Q: What does HISS give for alpha-Bi2O3 [P21/c] (on the r2SCAN structure)?
A: The calculated least direct gap is 4.08 eV.
In experiments on Bi2O3 (β, tetragonal, P-421c), the band gap is 2.58 eV.

Q: What does revPBE+D3 give for beta-RuP4 [P-1, triclinic]?
A: The calculated least direct gap is 1.29 eV.
When it is measured, the band gap is 0.64 eV (h, triclinic, powder, 400 to 550 K, thermal gap, twice the resistivity activation energy, resistivity vs temperature).

Task: estimate the r²SCAN0 result for willemite-type Zn2GeO4.
Answer: calculated least direct gap 5.25 eV
In experiments on it, the band gap is 4.68 eV.

Task: estimate the PBEsol result for monoclinic Ba(IO3)2·H2O [C2/c, monoclinic].
Answer: calculated least direct gap 3.60 eV

Q: What does r2SCAN give for orthorhombic PbVO2(SeO3)F [Pbca, orthorhombic]?
A: The calculated least direct gap is 3.01 eV.

Q: What does r²SCANh give for scheelite-type SrMoO4 [I41/a] (on the r2SCAN structure)?
A: The calculated least direct gap is 5.01 eV.

Task: estimate the G₀W₀@PBE result for triclinic Rb2In2(Te4O10)(TeO3)2 [P-1, triclinic] (at the r2SCAN geometry).
Answer: calculated least direct gap 4.96 eV

Task: estimate the G₀W₀@r²SCAN result for monoclinic K3CdB5O10 [P21/c, monoclinic] (at the r2SCAN geometry).
Answer: calculated least direct gap 7.16 eV